According to MACE-MPA-0 (machine-learned potential), the Pd-Ag-Zn compound Pd5AgZn4 (P4/mmm) has a lowest optical phonon frequency at Γ (imaginary shown as negative) of 49.22 cm-1.

At the DFT-PBEsol level, the La-Pd-Cu compound La2Pd2Cu (Immm) shows a lowest optical phonon frequency at Γ (imaginary shown as negative) of 73.93 cm-1.

According to DFT-PBEsol, Ni3AuBi8 (R-3) has a lowest optical phonon frequency at Γ (imaginary shown as negative) of 33.90 cm-1.

At the MACE-MPA-0 (machine-learned potential) level, the Mn-Ga compound MnGa3 (P4_2/mnm) shows a lowest optical phonon frequency at Γ (imaginary shown as negative) of 48.53 cm-1.

According to PET-OMAD-S (machine-learned potential), the Hf-Nb-In compound Hf5NbIn2 (I4/mmm) has a lowest optical phonon frequency at Γ (imaginary shown as negative) of 74.35 cm-1.

At the rVV10 level, MgFeIr2 (Fm-3m) shows a lowest optical phonon frequency at Γ (imaginary shown as negative) of 139.2 cm-1.

According to DFT-PBEsol, Ti4GaC2As (P-6m2) has a lowest optical phonon frequency at Γ (imaginary shown as negative) of 100.7 cm-1.

At the N12 level, SrTeO4 (C2/c) shows a lowest optical phonon frequency at Γ (imaginary shown as negative) of 71.99 cm-1, an average ε_∞ of 3.605 and a n_∞ (orientational average) of 1.899.

According to EAM (force field), the Co-Ni compound Co3Ni2 (R-3m) has a lowest optical phonon frequency at Γ (imaginary shown as negative) of 78.28 cm-1.

At the DFT-PBEsol level, Ti2W2CN (I-4m2) shows a lowest optical phonon frequency at Γ (imaginary shown as negative) of 118.9 cm-1.

At the DFT-PBEsol level, BaCaCuO3 (C2/m) shows a lowest optical phonon frequency at Γ (imaginary shown as negative) of 82.65 cm-1.

According to MACE-MPA-0 (machine-learned potential), PtCu2Al2 (P3m1) has a lowest optical phonon frequency at Γ (imaginary shown as negative) of 91.21 cm-1.

At the DFT-PBEsol level, Mn2Fe4Ni (R-3m) shows a lowest optical phonon frequency at Γ (imaginary shown as negative) of 86.11 cm-1.

According to PET-MAD-S 1.6+D3(BJ) (machine-learned potential), ZrGeSeTe3 (Cmc2_1) has a lowest optical phonon frequency at Γ (imaginary shown as negative) of 42.69 cm-1.

According to DFT-PBEsol, SrZn2P2 (strontium zinc phosphide) (I4/mmm) has a lowest optical phonon frequency at Γ (imaginary shown as negative) of 71.79 cm-1.

At the DFT-PBEsol level, V4AuC2S (P-6m2) shows a lowest optical phonon frequency at Γ (imaginary shown as negative) of 79.19 cm-1.